Simulation summary

According to DFT-PBEsol, BaSb2 (space group C2/m) has a minimum distance from Ba to any other atom of 3.617 Å.